First-principles data

Calculations on an O atom (in C6H15O3Ti; bonded to H and Ti; accepting an H bond from O, donating an H bond to O) of the adsorbed product of the step O-Ti(OiPr)3* + H2O → O-Ti(OH)(OiPr)2* + iPrOH (earlier: Ti(OiPr)4 binds at O-H and loses OiPr as iPrOH) on a-Ta2O5 (4.7 OH/nm²) (coverage 0.79 per nm²) with PBEsol ΔSCF on r2SCAN+rVV10 geometries (remark: its lab check passed, but had no case like this; one small patch, and a learned potential made the glass; the surface is metastable, as it has a lower form; the product may have lower forms) yield a binding energy Eb of the oxygen 1s level with respect to the vacuum level of the surface without adsorbates (calibrated to one measured line) of 535.41 eV and a XPS chemical shift of O 1s from the substrate component of 0.06 eV. Calculations on the intermediate in the aqueous cleavage of the Si-O bond of Si-OH at a bridgehead of the cage Si(OSiH2O)3SiH (a cluster model of SiO2) by OH⁻ (3 further explicit waters, etchant at 1 mol/L, associative path; at this point: adduct) with ωB97M-V/SMD//B3LYP-D4 yield a WBI(Si–O_leaving) of 0.69, an intrinsic atomic orbital partial charge on the central silicon atom of 1.85 e and a charge of the departing O atom in the intrinsic atomic orbital basis of -0.88 e.